Calculated properties

Task: estimate the r²SCAN+rVV10 result for manganese zinc arsenide (Mn2ZnAs2) in C2/m, monoclinic.
Answer: density 5.48 g cm⁻³, energy relative to the most stable decomposition products 128 meV per atom and E_coh per atom 3.18 eV atom⁻¹

Q: What does r2SCAN give for molybdenum cobalt gallium boride (Mo2CoGa2B2) in Cmmm, orthorhombic?
A: The density is 8.57 g cm⁻³, the energy relative to the most stable decomposition products is 120 meV per atom, the E_coh per atom is 5.13 eV atom⁻¹ and the total density of states (TDOS) at EF is 0.37 per eV per atom.

Task: estimate the r2SCAN result for calcium magnesium germanide (CaMgGe) in Pnma, orthorhombic.
Answer: density 3.28 g cm⁻³, energy relative to the most stable decomposition products -93 meV per atom and E_coh per atom 3.22 eV atom⁻¹

Task: estimate the r²SCAN+rVV10 result for lithium lutetium aluminum carbide (LiLu2Al3C4) in Pm, monoclinic.
Answer: density 6.72 g cm⁻³ and E_coh per atom 5.76 eV atom⁻¹

In experiments on BaGa2SiSe6 (trigonal, R3), the density is 4.984 g/cm³ (calculated from X-ray cell).
Task: estimate the r2SCAN result for BaGa2SiSe6 in P1.
Answer: density 4.80 g cm⁻³, energy relative to the most stable decomposition products -1 meV per atom and E_coh per atom 3.81 eV atom⁻¹

In experiments on LuBO3 (phase not stated), the density is 6.9 g/cm³.
Q: What does r2SCAN give for calcite LuBO3?
A: The density is 6.89 g cm⁻³, the energy relative to the most stable decomposition products is 13 meV per atom and the E_coh per atom is 7.13 eV atom⁻¹.

Task: estimate the r2SCAN result for the Tb-Hg-Pb compound TbHgPb in P6_3mc, hexagonal.
Answer: density 11.86 g cm⁻³, energy relative to the most stable decomposition products 127 meV per atom and total density of states (TDOS) at EF 0.37 per eV per atom

Task: estimate the r2SCAN result for elpasolite GaKCs2F6.
Answer: density 4.49 g cm⁻³, energy relative to the most stable decomposition products -38 meV per atom and E_coh per atom 4.12 eV atom⁻¹

Q: What does r²SCAN+rVV10 give for TbOCl in R-3m, rhombohedral?
A: The density is 6.01 g cm⁻³ and the energy relative to the most stable decomposition products is 24 meV per atom.

Task: estimate the PBE result for gold lead germanide (Au3PbGe) in P4mm, tetragonal.
Answer: density 13.11 g cm⁻³, energy relative to the most stable decomposition products 31 meV per atom, E_coh per atom 3.18 eV atom⁻¹ and total density of states (TDOS) at EF 0.53 per eV per atom

Task: estimate the PBEsol result for Li3PdH3 in P4/mmm.
Answer: density 3.37 g cm⁻³ and total density of states (TDOS) at EF 0.06 per eV per atom

Task: estimate the r²SCAN+rVV10 result for barium mercury cadmium telluride (Ba2HgCdTe4) in P2_1/m, monoclinic.
Answer: density 6.24 g cm⁻³, energy relative to the most stable decomposition products 26 meV per atom and E_coh per atom 3.27 eV atom⁻¹